Computed values

DFT (PBE) predicts that Zr3VO8 (Pm-3m) has a magnetic moment of 0.08 μB/atom. HSE06 hybrid DFT predicts that CoCO3 (R-3c) has a magnetic moment of 0.00 μB/atom. BLYP gives Co3Pt2Cu3 (P-4m2) (uniaxial [001] strain of +2.25%, laterally clamped) a magnetic moment of 0.74 μB/atom. vdW-DF-C09 predicts that Cs2TlMnF6 (Fm-3m) has a magnetic moment of 0.40 μB/atom. PBE+U gives ScBi2FeO6 (R3) (-0.5% equibiaxial strain in (0001)) a magnetic moment of 0.50 μB/atom. DFT (PBEsol) predicts that Fe2In (Cmmm) (remark: not the ground state) has a magnetic moment of 0.00 μB/atom. DFT-LDA predicts that RuCo5 (P2/m) has a magnetic moment of 1.24 μB/atom. r2SCAN meta-GGA predicts that SrCo3O4 (P1) has a magnetic moment of 0.00 μB/atom. DFT (PBE) predicts that PrN (Fm-3m) has a magnetic moment of 0.95 μB/atom. WC predicts that FeCo4 (C2/m) has a magnetic moment of 1.78 μB/atom. When Fe0.2Co0.8 (alloy) is measured, the saturation moment per atom is 1.95 μB. DFT (PBEsol) gives VPtTe4 (P2/m) (+2.4% biaxial (001) strain at constant perpendicular cell length) a magnetic moment of 0.26 μB/atom. DFT (PBE) predicts that VCr3N4 (Pmmm) (remark: not the ground state; doubtful) has a magnetic moment of 0.84 μB/atom. DFT (PBEsol) gives MnAu (Pm-3m) (constrained to the MnZn lattice) a magnetic moment of 1.76 μB/atom. DFT (PBE) predicts that Cu2FeSSe2 (P3m1) has a magnetic moment of 0.29 μB/atom. DFT (PBEsol) gives Li2MnTa3O8 (R3m) (+3% uniaxial strain along [0001]) a magnetic moment of 0.32 μB/atom. vdW-DF-cx gives NiPS3 (C2/m) (+3% biaxial (001) strain at constant perpendicular cell length) a magnetic moment of 0.00 μB/atom. DFT (PBEsol) predicts that Cr2O3 (R-3c) (-3% biaxial strain in the (0001) plane) has a magnetic moment of 0.00 μB/atom. DFT (PBE) predicts that CuMnP (P4/nmm) (uniaxial [100] strain of +2.4%, laterally clamped) has a magnetic moment of 0.00 μB/atom. DFT (PBE) predicts that MgMnF4 (Cmmm) has a magnetic moment of 0.83 μB/atom. r2SCAN meta-GGA gives BeMn2GeO4 (C2221) a magnetic moment of 0.00 μB/atom. DFT (PBEsol) predicts that Ca2CuFeO4 (P4/mmm) (+3.6% biaxial (001) strain at constant perpendicular cell length) has a magnetic moment of 0.43 μB/atom. DFT-LDA gives FeGeSi (Fmmm) (+1.5% biaxial strain in the (001) plane) a magnetic moment of 0.00 μB/atom. DFT (PBEsol) predicts that Mn2ZnTe3 (P-3m1) ([0001] axis strained uniaxially by -1%) has a magnetic moment of 1.35 μB/atom. DFT-LDA gives Fe3C (Pnma) (-1.5% equibiaxial strain in (100)) a magnetic moment of 1.33 μB/atom. As measured, unstrained Fe3C (cementite, Pnma) has a saturation moment per atom of 1.2 μB (291 K, average per Fe atom at 18 C).